Simulation summary

According to r2SCAN meta-GGA, Mo in solid solution in cubic PtAl₂ [Fm3̄m, #225] (rich limits set by the pure elements or spontaneous vacancies, ignoring other compounds) (remark: this method missed its lab check) has an equilibrium activation energy for diffusion by the Al vacancy mechanism, relative to its most stable site (Pt-rich limit) of 2.33 eV and an activation energy for Al-vacancy-mediated diffusion at equilibrium under Al-rich conditions, referenced to the most stable site of 4.35 eV.
According to ωB97X-D3(BJ), the transition state of the gas-phase ligand exchange SiH2I2 + BBr3 → SiHBrI2 + BHBr2 (singlet path) has a d(Si–H) of the breaking bond of 1.66 Å, a Mayer bond index of the breaking Si···H bond of 0.47, a d(B–Br) of the breaking bond of 2.04 Å, a Mayer bond index of the breaking B···Br bond of 0.92, a forming Si–Br bond length of 2.60 Å and a Mayer bond order of the forming Si-Br bond of 0.52.
At the HISS level, N_O defect near the interface between amorphous Al₂O₃ and the amorphous InGaZnO₄ beneath it (2.5 Å into the amorphous InGaZnO4 from interface 1) (remark: one site in one model; a metastable level in HSE06; the glass itself may hold the carrier; includes a wider rearrangement of the stack; the same calculation in HSE06 missed its lab check) shows a trap energy ET − EV for the +5/+4 transition, with respect to the a-InGaZnO₄ valence band of 2.71 eV.
According to r²SCAN+rVV10, the reaction Si-OH + HBr → Si-Br + H2O of one molecule with one Si-OH bond in amorphous SiO2 with one OH group to six Si (modelled as Si36O75H6) (at one 1.61 Å bond picked as typical, with the attacked Si bonded to 4 O, and the leaving O to 1 H and 1 Si at an angle of 121° to the bond) (remark: this method missed its lab check on reaction energies; the glass is a bond-switching model; includes a lasting rearrangement of the glass) has a G(products) − G(reactants) at 25 °C with the by-product in the gas phase and each gas at 1 bar of 0.72 eV, a G(products) − G(reactants) at 400 °C with the by-product in the gas phase and each gas at 1 bar of 0.68 eV and a G(products) − G(reactants) at 900 °C with the by-product in the gas phase and each gas at 1 bar of 0.65 eV.